Calculated properties

RhNi$_{3}$Pt (space group Cm); PBEsol; ΔE$_{f}$ -0.02 eV/atom
BSi2P (space group I-42d); r2SCAN; ΔE$_{f}$ -0.21 eV/atom
Sr$_{2}$Nb$_{2}$O$_{7}$ (space group C2/m); SevenNet-0 (machine-learned potential); ΔE$_{f}$ -2.87 eV/atom
RbNaPb2As2 (space group P3m1); r²SCAN+rVV10 (remark: doubtful: it includes the strain energy of another functional's geometry); ΔE$_{f}$ -0.40 eV/atom
Zn$_{12}$Si$_{5}$GeO$_{24}$ (space group P1); r2SCAN; ΔE$_{f}$ -2.17 eV/atom
ordered LaInZnTe0.5Se2.5 (space group Pm, monoclinic); PBEsol; ΔE$_{f}$ -0.99 eV/atom
RuCo$_{2}$Cu (space group I$\bar{4}$m2); r2SCAN; ΔE$_{f}$ 0.15 eV/atom
Hf$_{2}$SnS$_{5}$Se (space group Cm); TPSS (remark: doubtful: it includes the strain energy of another functional's geometry); ΔE$_{f}$ -1.15 eV/atom
Pt3Se4Te2 (space group Cm); HSE06+D3(BJ) (remark: doubtful: it includes the strain energy of another functional's geometry); ΔE$_{f}$ -0.45 eV/atom
SiO2 (space group P212121); MACE-MPA-0 (machine-learned potential); ΔE$_{f}$ -2.98 eV/atom [lab value: SiO2 (cristobalite): formation enthalpy = -909.5 kJ/mol (298 K)]
HfZrTi$_{4}$N$_{6}$ (space group Cm); AM05 (remark: doubtful: it includes the strain energy of another functional's geometry); ΔE$_{f}$ -1.80 eV/atom
Sc2CoGa (space group Fm-3m); LDA (remark: not the ground state; doubtful: it includes the strain energy of another functional's geometry); ΔE$_{f}$ -0.50 eV/atom
LaMoO$_{4}$ (space group I4$_{1}$/amd); LDA (remark: doubtful: it includes the strain energy of another functional's geometry); ΔE$_{f}$ -2.75 eV/atom
ordered Sn$_{0.25}$Si$_{0.25}$Ge$_{0.5}$ (space group Imm2); PBEsol; ΔE$_{f}$ 0.08 eV/atom
Cu$_{2}$Sb$_{2}$Se$_{5}$ (space group C2/m); LDA (remark: doubtful: it includes the strain energy of another functional's geometry); ΔE$_{f}$ -0.04 eV/atom
RbNa$_{2}$As (space group Pmmn); HSE06; ΔE$_{f}$ -0.43 eV/atom
Co$_{2}$Zr$_{3}$Ge$_{4}$ (space group C2/m); mBEEF (remark: doubtful: it includes the strain energy of another functional's geometry); ΔE$_{f}$ -0.68 eV/atom
ordered Ga$_{0.6}$Al$_{0.4}$P$_{0.8}$Sb$_{0.2}$ (space group Imm2); HSE06; ΔE$_{f}$ -0.48 eV/atom
Hf2CSb (space group P63/mmc); BEEF-vdW (remark: doubtful: it includes the strain energy of another functional's geometry); ΔE$_{f}$ -0.74 eV/atom
Hf6MnAsP (space group P-6); PBEsol; ΔE$_{f}$ -0.69 eV/atom
IrNiSe$_{4}$ (space group C2/m); r²SCAN-L (remark: doubtful: it includes the strain energy of another functional's geometry); ΔE$_{f}$ -0.31 eV/atom
LaAuZn2Si (space group Imm2); SevenNet-0 (machine-learned potential); ΔE$_{f}$ -0.57 eV/atom
ordered InTe$_{0.25}$S$_{0.75}$ (space group Pm); HSE06; ΔE$_{f}$ -0.54 eV/atom
La2PtSn2 (space group C2/m); r²SCAN+rVV10 (remark: doubtful: it includes the strain energy of another functional's geometry); ΔE$_{f}$ -1.06 eV/atom
Sn$_{2}$Si$_{2}$CGe$_{3}$ (space group Cmm2); PET-OMat-S (machine-learned potential); ΔE$_{f}$ 0.26 eV/atom
La2RhAs2 (space group P63/mmc); SOGGA (remark: doubtful: it includes the strain energy of another functional's geometry); ΔE$_{f}$ -1.21 eV/atom
Ni$_{2}$Cu$_{3}$Ag$_{3}$Al$_{2}$ (space group Pm); r2SCAN; ΔE$_{f}$ 0.10 eV/atom
CoAsTe (space group P2$_{1}$3); MACE-MPA-0 (machine-learned potential); ΔE$_{f}$ -0.19 eV/atom
KTlSe$_{3}$ (space group Cmc2$_{1}$); PBEsol; ΔE$_{f}$ -0.51 eV/atom
Mn$_{4}$Fe$_{7}$RhSi$_{4}$ (space group P$\bar{4}$3m); PBEsol; ΔE$_{f}$ -0.41 eV/atom
Ti2TaNi (space group P4/mmm); PBEsol (remark: doubtful: it relaxed to a cell whose proportions differ from the given one's by over 8%); ΔE$_{f}$ -0.18 eV/atom
Sc2TiZn3 (space group P4/mmm); PET-MAD-S 1.6 (machine-learned potential); ΔE$_{f}$ -0.34 eV/atom